DFT results

Q: What does DFT (PBEsol) give for a neutral Si-on-Ge antisite (site 1 of 5) in SiGe5N8 (space group Pm) (28-atom cell)?
A: The average displacement of first-nearest-neighbor atoms away from the defect site is -0.080 Å and the largest displacement of a host atom is 0.087 Å.

Q: What does DFT (PBEsol) give for the (110) surface of L10 NiFe (space group P4/mmm) (10.5 Å film)?
A: The E_surf is 2.76 J/m².

Task: estimate the DFT (PBEsol) result for Sn2AuSb2 (space group P-1).
Answer: unit-cell parameter a 6.421 Å, b 6.624 Å and c-axis length 6.805 Å

Q: What does DFT (PBE) give for In3AgNi (space group P3m1) (remark: without LO-TO splitting)?
A: The highest Γ-point phonon frequency is 191 cm-1.

Task: estimate the MACE-MPA-0 (machine-learned potential) result for Ga2NP(11-20) (space group P3m1) (7.1 Å film).
Answer: E_surf 0.40 J/m²

In experiments on GaTe (C2/m), the ionisation energy is 4.95 eV.
Task: estimate the DFT-LDA result for a 2D sheet of hexagonal gallium monotelluride (2 layers).
Answer: IP 5.15 eV

Q: What does DFT (PBEsol) give for a Sn dopant on an As site (next to 3 B and 1 Ga) in GaInBAs3 (space group P3m1) (1 in 12)?
A: The near-Fermi-level density of states (DOS, window half-width ≈ 0.4 eV) is 0.119 states/eV per atom.

Task: estimate the DFT (PBEsol) result for the (10-10) face of TaN (tantalum(III) nitride) (space group P-62m) (12.0 Å film).
Answer: average distance from each atom to its closest neighbor 2.075 Å, distance between the top and bottom atomic planes of the slab 10.12 Å and minimum interatomic distance 2.039 Å

Q: What does optB88-vdW give for ordered TiTa0.5Nb0.5O4 (space group Immm)?
A: The near-Fermi-level density of states (DOS, window half-width ≈ 0.4 eV) is 0.498 states/eV per atom, the spin polarisation near the Fermi level is 23.53 %, the highest spin magnetic moment among all atomic sites is 0.255 μ_B and the mixing energy relative to TiNbO4 and TiTaO4 in the Cmmm structure is -3.000 meV/atom.

Task: estimate the r²SCAN+D4 result for a 2D sheet of Bi4Sb2Te9.
Answer: IP 5.35 eV

Q: What does SevenNet-0+D3(BJ) (machine-learned potential) give for a neutral Cd vacancy in CdZnSn2O6 (space group R3) (40-atom cell, from the pure elements)?
A: The formation energy is 4.81 eV.

Task: estimate the PW91 result for Pb substituting for In (site 1 of 3) in Au4In7Sn (space group P-43m) (1 in 14) (remark: doubtful: it includes the strain energy of another functional's geometry).
Answer: substitutional energy 0.39 eV

Q: What does DFT (PBEsol) give for a Ru dopant on a Fe site (next to 4 Fe and 8 Pt) in Ni3Pt2Fe5 (space group P4/mmm) (20% Ru)?
A: The near-Fermi-level density of states (DOS, window half-width ≈ 0.4 eV) is 0.985 states/eV per atom, the spin polarisation near the Fermi level is -37.22 %, the net spin magnetization integrated over the cell is 12.82 μ_B and the highest spin magnetic moment among all atomic sites is 2.706 μ_B.

Task: estimate the HSEsol result for the (11-20) surface of GaAlAsSb (space group P3m1) (4.2 Å film).
Answer: E_vac − E_CBM 3.58 eV

Q: What does PET-OMat-S (machine-learned potential) give for SnTaSe4 (space group P2/m) (remark: doubtful: it includes the strain energy of another functional's geometry)?
A: The enthalpy of formation is -0.53 eV/atom.

Q: What does DFT-LDA give for a 2D sheet of ordered MoS1.5Te0.5 (space group Cm) (2 layers)?
A: The E_vac − E_CBM is 4.25 eV.